Computed values

r²SCAN+rVV10 run on Fm-3m Ir(100) on Cmcm ScGe2(010) finished: work per unit area to separate the interface into two free surfaces = 5.10 J m-2, shortest nearest-neighbour distance across the interface = 2.51 angstrom, contact potential difference Φ(Ir) − Φ(ScGe2) = 0.615 eV
r²SCAN+rVV10 run on AlGaN2(100) [wurtzite (11-20)] grown on Sr3SiO5(110) finished: work per unit area to separate the interface into two free surfaces = 1.55 J m-2, shortest nearest-neighbour distance across the interface = 1.79 angstrom, interface dipole = 2.91 eV
r²SCAN+rVV10 run on ZnTe(110) grown on InNbO4(110) finished: work per unit area to separate the interface into two free surfaces = 0.524 J m-2, shortest nearest-neighbour distance across the interface = 1.91 angstrom, interface dipole = 0.0376 eV
r²SCAN+rVV10 run on Li(110) grown on B6As(10-11) (remark: this method failed a lab check: work of separation) finished: work per unit area to separate the interface into two free surfaces = 2.82 J m-2
r²SCAN+rVV10 run on PaAs(100) grown on BaO(100) (remark: this method failed a lab check: work of separation) finished: work per unit area to separate the interface into two free surfaces = 1.54 J m-2
r²SCAN+rVV10 run on Fm-3m Li3Sb(111) on R-3c Al2O3(0001) finished: work per unit area to separate the interface into two free surfaces = 2.24 J m-2, shortest nearest-neighbour distance across the interface = 2.01 angstrom, interface dipole = 0.256 eV
r²SCAN+rVV10 run on Pnma IrGe(001) on Pm-3m BaNbO3(100) finished: work per unit area to separate the interface into two free surfaces = 1.68 J m-2, shortest nearest-neighbour distance across the interface = 1.89 angstrom, contact potential difference Φ(IrGe) − Φ(BaNbO3) = 2.35 eV
r²SCAN+rVV10 run on R-3m RbSmSe2(10-14) on P4mm BaTiO3(100) finished: work per unit area to separate the interface into two free surfaces = 0.792 J m-2, shortest nearest-neighbour distance across the interface = 2.28 angstrom, interface dipole = -0.258 eV